Simulation summary

r2SCAN on r2SCAN+rVV10 geometries run on amorphous SiOCN with 11% H (modelled as Si40O40N18C10H14), reaction Si-C + CH3OH → Si-OCH3 + H-C of one molecule with one Si-C bond, lowest found in a search over such bonds (remark: the same calculation in r2SCAN+rVV10 missed its lab check on reaction energies; the glass is a bond-switching model) finished: energy change on reaction, starting from the free gas and the gas-free glass (negative when favoured) = -2.86 eV
HSE06 run on 3C-SiC (space group F-43m), W on Si's site, charge +1, 1 unpaired electron (remark: from a small supercell, whose images affect the defect strongly; the force constants are rough) finished: on-site force constant of W along the softest direction = 26.9 eV/Å², on-site force constant of W along the intermediate principal axis = 26.9 eV/Å², maximum principal value of the onsite force-constant tensor Φii of the tungsten atom = 41.2 eV/Å²
ωB97X-D3(BJ) run on gas-phase oxidative addition Ir(EtCp)(CO) + HCl → IrH(EtCp)Cl(CO) finished: Cl···H distance for the cleaved bond in the product = 2.67 Å, Cl-H Mayer BO (cleaved bond, product) = 0.00, length of the new iridium–chlorine bond in the reaction product = 2.35 Å, Ir-Cl Mayer BO (bond formed, product) = 0.76, length of the new iridium–hydrogen bond in the reaction product = 1.58 Å, Ir-H Mayer BO (bond formed, product) = 0.87
r2SCAN+rVV10 run on an adatom of B on free-standing monolayer 2H-MoSe2 (remark: the same atoms are lower as another defect; such values missed their lab check) finished: (2+/1+) double donor level above the valence band = -0.58 eV, (2+/1+) double donor level below the conduction band = 2.15 eV, vacuum-aligned ε(+2/+1) = -6.16 eV, (1+/0) donor level above the valence band = 0.76 eV, donor ionization energy (1+/0) = 0.81 eV, vacuum-aligned ε(+1/0) = -4.82 eV
a mean-field microkinetic model on optB88-vdW//rev-vdW-DF2 (worse than guessing on published processes) run on thermal ALD of Ni2Si on Ni-terminated δ-Ni2Si(100) (axes b < a < c) from Ni(Me-amd)2, then SiH4, doses: 10 Pa for 2 s then 100 Pa for 10 s, with 5 s purges, Me-amd: N,N'-dimethylacetamidinate (remark: this model missed its lab check; growth from the precursor alone may be false; the precursor already loosens a ligand as it lands; the model has no sink for the precursor's carbon, so any that stays limits growth; saturation is unsure, as dense layers rebuild the surface; unlimited, CVD-like growth from an endless supply of gas, off the film's composition) finished: net Ni growth per cycle at 100 °C = 500 atoms/nm², net Si growth per cycle at 100 °C = 1000 atoms/nm²
ωB97M-V//ωB97X-D3(BJ) run on the gas-phase dissociative ionization e⁻ + Zr(SMe)4 → Zr(SMe)3 + SMe⁺ (rearranged) + 2 e⁻ (remark: not checked against measurements) finished: thermochemical threshold Eth(0 K) = 11.50 eV
HSE06 on r2SCAN geometries run on amorphous In-Ga-Zn-O (In:Ga:Zn = 3:2:1), O atom (bonded to 3 Ga; 2.03 Å from the defect) at interstitial H (charge -1; as a hydroxyl; nearest metals In at 2.6 Å, In at 2.6 Å, Ga at 2.7 Å, In at 2.7 Å and Ga at 3.0 Å) (remark: such values missed their lab check; a learned potential made the glass; it may ionize in a larger cell; metals trap two of the electrons, and in HSE06 such forms are almost never as stable as charge +1) finished: ¹⁷O quadrupole coupling C_Q (eQV_zz/h) = 5.11 MHz
r2SCAN+rVV10 run on Si(100)-(2×1):H,OH with one of each on every dimer and all OH along the same edge of the row, N atom (in a molecule with no bond to the surface; bonded to 3 C; accepting an H bond from O) of intact adsorbed NEt3, θ = 0.85 nm⁻² (remark: the surface is metastable, as it has a lower form) finished: shortest N–C bond length = 1.47 Å, longest N-C bond distance = 1.48 Å, d(H···A) of the H-bond accepted from O = 1.52 Å, height z (z = 0 at the top heavy atom of the adsorbate-free surface) = 1.9 Å
HISS run on V_O+2H near the interface of a-SiO2 on a-InGaZnO4 (model 2), 0.4 Å into the a-SiO2 from interface 1 (remark: one site in one model; includes a wider rearrangement of the stack; its depth differs with its charge; not checked against measurements) finished: total energy gain from adding 2 free H atoms, charge state 0 throughout = 4.56 eV, binding energy of 2 H relative to free atoms (positive = bound), with the Fermi level at the conduction band minimum of amorphous InGaZnO4 = 4.56 eV
HSE06-D3(BJ)//r2SCAN+rVV10 run on clean In0.5Ga0.5As(110) surface, etch step *AsH2 + *AsH → *As + AsH3(g) (AsH3 forming from AsH2 and a neighbouring AsH; once the site has reacted with 3 HBr), lateral cell size: 1.46 nm² (remark: not checked against measurements; a better way to the gas may need less; a higher saddle may lie on the way; the alloy is an ordered stand-in; the initial surface may have a lower form) finished: overall energy barrier (largest increase from any state to a subsequent one, including desorption) = 2.20 eV
transition-state theory on r2SCAN+rVV10 run on OH/H-terminated GaAs(110), with one OH per surface Ga and one H per surface As, reaction O-H* + InMe3 → O-InMe2* + CH4 (first ligand exchange), 1.35 nm² simulation cell (remark: this method missed its lab check on barriers) finished: log10[k(300 °C)/s⁻¹], starting from the adsorbed state = 7.6, log10[k(400 °C)/s⁻¹], starting from the adsorbed state = 8.4
rev-vdW-DF2 run on CH3CH2I adsorbed on the Ru(0001) surface precovered with 9.8 × 10^14 CO/cm², periodic surface cell of 1.02 square nanometres finished: d(I_ads–Ru_surf), shortest = 2.73 Å, longest C-H bond length in the adsorbate = 1.10 Å, C-C bond length of the adsorbed species = 1.50 Å, d(C–I) in the adsorbate = 2.26 Å
ωB97M-V/SMD//B3LYP-D4 run on aqueous SnF3-NHSn(OH)3, before any attack on the bond shown by the dash finished: WBI of the Sn–N bond to the leaving group = 0.90, q_IAO(central Sn) = 2.15 e, IAO charge on the leaving N = -1.14 e, HOMO energy level (E_HOMO) = -10.804 eV, orbital energy of the possibly diffuse LUMO = -0.863 eV
HSE06 ΔSCF on r2SCAN+rVV10 geometries run on clean, symmetrically dimerized (2×1) diamond(100) surface, C atom (in C4H12NSi; bonded to 3 H and N; one of 2 alike) of reacted SiMe3(NMe2) (split into C4H12NSi (on C) and CH3 (on C)), θ = 0.99 nm⁻² (remark: its lab check passed, but had no case like this; other products may be lower) finished: binding energy Eb of the carbon 1s level with respect to the vacuum level of the surface without adsorbates (calibrated to one measured line) = 290.96 eV, XPS chemical shift of C 1s from the substrate component = -0.04 eV
RPBE on rescaled rev-vdW-DF2 geometries run on W(110) with one W atom 4.4 Å below the surface replaced by Sc (remark: the same calculation in rev-vdW-DF2 missed its lab check on pure metals) finished: formation energy of substitutional Sc on the W site (referenced to the elemental solids) = 0.18 eV
B2GP-PLYP-D3(BJ)//ωB97X-D3(BJ) run on the gas-phase dissociative electron attachment e⁻ + Ni(OH)(hfac) → Ni(OH)⁻ + hfac, hfac: hexafluoroacetylacetonato (remark: not checked against measurements; a ground state's spin is unsure) finished: thermochemical threshold Eth(0 K) = 3.78 eV